First-principles data

r2SCAN predicts that GaLa3O (Pm-3m, no. 221) has a volume of 25.1 Å³/atom.
HSE06 predicts that AlWC2 (P3m1, no. 156) has a volume of 12.5 Å³/atom.
r2SCAN gives BaHfSb2O8 (C2/m) a volume of 17.1 Å³/atom.
SCAN+rVV10 predicts that Te4As3PSe2 (Cm, no. 8) has a volume of 26.1 Å³/atom.